{"compound": "CsKNa2Te2", "space_group": "P21/m", "method": "optB88-vdW", "remark": "doubtful: it includes the strain energy of another functional's geometry", "energy difference ΔE with respect to the P4mm ordered configuration [meV/atom]": -4.232}
{"compound": "Re2AlGaSi2", "space_group": "#51", "method": "GGA-PBEsol", "energy difference ΔE with respect to the P4mm ordered configuration [meV/atom]": 6.713}